Simulation summary

- H3ISr2(0001) surface (P-3m1, trigonal), outermost layer half a layer of I, subsurface Sr: r²SCAN surface energy per unit area 0.4 J m⁻²
- B2CCo2Pr(101) surface (I4/mmm, tetragonal), outermost layer half a layer of Pr, subsurface Co: r²SCAN surface energy per unit area 1.9 J m⁻²
- CrO6ScSr3(11-20) surface (R-3c, rhombohedral), outermost layer 2 Sr, subsurface 2 O: r²SCAN+U surface energy per unit area 1.1 J m⁻²
- CaBe2As2 (P-3m1), (10-11) surface, ending in Be over As: r²SCAN surface energy per unit area 0.5 J m⁻²